| Formula | Space group | Case | Theory | Remark | Result |
|---|---|---|---|---|---|
| NbNH | Pmn21 | - | LDA | - | density of states within about 0.2 eV of the Fermi level 0.722 states/eV per atom |
| Li₂Pt | P6₃/mmc | - | SCAN | - | density of states within about 0.2 eV of the Fermi level 0.121 states/eV per atom |
| C15 Au₂Bi | - | - | GGA-PBE | - | density of states within about 0.2 eV of the Fermi level 0.231 states/eV per atom |
| A15 trivanadium silicide | Pm3̄n | +1.5% (001) biaxial strain, out-of-plane dimension fixed | r²SCAN | doubtful: the average over energy may be far from the value at the Fermi level itself, and can even change the other way | density of states within about 0.2 eV of the Fermi level 1.373 states/eV per atom |
| HfMoN₂ | P6̄m2 | using the HfZrN₂ cell parameters | SCAN | - | density of states within about 0.2 eV of the Fermi level 0.641 states/eV per atom |
| Cu₂HN | R3m | - | PBE+D3(BJ) | - | density of states within about 0.2 eV of the Fermi level 0.161 states/eV per atom; mean Fermi velocity 2.058 10⁵ m/s |
| MoReS₄ | P6̄m2 | - | rev-vdW-DF2 | - | density of states within about 0.2 eV of the Fermi level 0.585 states/eV per atom; spin polarisation near the Fermi level 9.37 %; largest spin moment on one atom 0.250 μB |
| Cs₂F₆MoZn | Fm3̄m | - | LDA | - | density of states within about 0.2 eV of the Fermi level 0.764 states/eV per atom; spin polarisation near the Fermi level 100 %; largest spin moment on one atom 1.855 μB |
| ReTa | Cmmm | - | GGA-PBEsol | - | density of states within about 0.2 eV of the Fermi level 0.512 states/eV per atom; mean Fermi velocity 6.967 10⁵ m/s |
| C54 TiSi2 | Fddd | +1% biaxial strain in the (001) plane | WC | - | density of states within about 0.2 eV of the Fermi level 0.354 states/eV per atom |
| HfN₂Zr | C2/m | shear strain of +2.4% between the [100] and [010] directions | GGA-PBE | - | density of states within about 0.2 eV of the Fermi level 0.253 states/eV per atom; energy relative to the unstrained cell 2.806 meV/atom; shear stress 3.155 GPa |
| CIn₂PW₂ | Amm2 | - | LDA | - | density of states within about 0.2 eV of the Fermi level 0.514 states/eV per atom |
| Co₉Mo | P6̄m2 | using the MoRh₉ cell parameters | GGA-PBEsol | - | density of states within about 0.2 eV of the Fermi level 1.239 states/eV per atom; spin polarisation near the Fermi level -60.20 %; largest spin moment on one atom 1.864 μB |
| niobium ditelluride | - | two-dimensional crystal, using the VTe₂ cell parameters | PW91 | - | density of states within about 0.2 eV of the Fermi level 0.761 states/eV per atom |
| WGa2B2 | Imm2 | -1.6% biaxial strain in the (100) plane | GGA-PBE | doubtful | density of states within about 0.2 eV of the Fermi level 0.061 states/eV per atom; energy relative to the unstrained cell 7.329 meV/atom |
| AgLi₃ | Fm3̄m | (001) in-plane biaxial strain of +0.8% | BLYP | - | density of states within about 0.2 eV of the Fermi level 0.373 states/eV per atom; mean Fermi velocity 7.595 10⁵ m/s; energy relative to the unstrained cell 0.138 meV/atom; mean in-plane stress, positive in tension 0.159 GPa |
| manganese | Fm3̄m | pressurized to 8 GPa | AM05 | doubtful | density of states within about 0.2 eV of the Fermi level 1.393 states/eV per atom; mean Fermi velocity 4.254 10⁵ m/s |
| SnTe₄W | P6̄m2 | - | r2SCAN+rVV10 | - | density of states within about 0.2 eV of the Fermi level 0.346 states/eV per atom |
| MoRu | P-6m2 | -2.4% biaxial strain in the (0001) plane | GGA-PBEsol | - | density of states within about 0.2 eV of the Fermi level 0.789 states/eV per atom; mean Fermi velocity 5.786 10⁵ m/s; energy relative to the unstrained cell 35.69 meV/atom; mean in-plane stress, positive in tension -17.26 GPa |
| CdGeIn₂O₆ | P6̄m2 | using the CuIn₂GeO₆ cell parameters | LDA | - | density of states within about 0.2 eV of the Fermi level 0.076 states/eV per atom |
| HfZrSe3Te | P3m1 | +1% biaxial strain in the (0001) plane | r2SCAN+rVV10 | - | density of states within about 0.2 eV of the Fermi level 0.113 states/eV per atom |
| Au₂B₃ | P6₃/mmc | - | MS2 | doubtful | density of states within about 0.2 eV of the Fermi level 0.306 states/eV per atom |
| HfN | F-43m | - | LDA | - | density of states within about 0.2 eV of the Fermi level 0.315 states/eV per atom; mean Fermi velocity 7.465 10⁵ m/s; energy relative to the rocksalt structure 395.7 meV/atom |
| Li2CdSb | Fm-3m | - | GGA-PBE | doubtful | density of states within about 0.2 eV of the Fermi level 0.261 states/eV per atom; mean Fermi velocity 9.919 10⁵ m/s |